DFT results

## Al4 Cu3 La2 Zn1 (No. 115), Zn_Cu⁰ defect (4-fold site), supercell of 30 atoms
HSE06 results
density of states within about 0.4 eV of the Fermi level: 0.429 states/eV per atom

## FeCo3PtNi3 (R-3m), neutral Fe vacancy, 32-atom cell
PBEsol results
remark: doubtful
net spin moment of the cell: 36.96 μB

## L12 NbRh₃, (311) surface plane, d_slab = 5.8 Å
PET-OMat-S (machine-learned potential) results
surface energy: 2.58 J/m2

## In1 Pt2 U2 (No. 127), (100) surface plane, d_slab = 11.5 Å
PBEsol results
remark: not the ground state
surface energy: 1.83 J/m2

## CaMg6Cu6 (C2/m)
HSEsol results
density of states within about 0.4 eV of the Fermi level: 0.338 states/eV per atom

## Ba1 Cu1 Ge3 (No. 107), (100) surface plane, d_slab = 6.8 Å
PBEsol results
surface energy: 0.76 J/m2

## Ag2 Mg1 S2 Si1 Te2 (No. 5)
HSE06 results
calculated band gap: 1.99 eV

## Mo1 Nb2 P5 Ta2 (No. 187), Taᵢ⁰ defect, 30-atom simulation cell, with respect to the elemental phases
PBEsol results
formation energy: 7.17 eV

## Br4 Ca1 Li2 (No. 12)
PET-OMat-S (machine-learned potential) results
formation energy: -1.89 eV/atom

## CsKZn2As2 (P-3m1), (11-20) surface, 8.4 Å film
r2SCAN results
surface energy: 0.42 J/m2

## Ba5 In1 Si2 (No. 140), Va_Si⁰ defect, supercell of 32 atoms
r2SCAN+rVV10 results
density of states within about 0.4 eV of the Fermi level: 0.764 states/eV per atom

## Fe2CoPd3 (P4/mmm), (110) surface, 7.5 Å film
v2-sregTM results
density of states within about 0.2 eV of the Fermi level: 0.888 states/eV per atom
spin polarisation near the Fermi level: -69.70 %
largest spin moment on one atom: 3.191 μB